First-principles data

Q: What does HSE give for Sr(OH)₂ (strontium dihydroxide) in Pnma, No. 62?
A: The computed least direct gap is 6.08 eV.

Task: estimate the HSE result for LiNO₃ (lithium nitrate) in R3̄c, No. 167.
Answer: computed least direct gap 5.58 eV

Q: What does HSE give for Sb₂O₅ (diantimony pentoxide) in C2/c, No. 15?
A: The computed least direct gap is 2.43 eV.

Task: estimate the HSE result for monoclinic sulphur hexafluoride.
Answer: computed least direct gap 9.24 eV

Task: estimate the HSE result for H₅Rb₃Zn in I4/mcm, No. 140.
Answer: computed least direct gap 4.39 eV

Q: What does r2SCAN+U+rVV10 give for Ca₃Mo₂O₇ in Cc, No. 9?
A: The computed least direct gap is 1.48 eV.

Task: estimate the HSE result for CaAl₂O₄ (calcium monoaluminate) in P2₁/m, No. 11.
Answer: computed least direct gap 6.95 eV

Task: estimate the HSE result for HfO₈Zr₃ in I4̄2m, No. 121.
Answer: computed least direct gap 5.88 eV and computed band gap with spin-orbit coupling 5.83 eV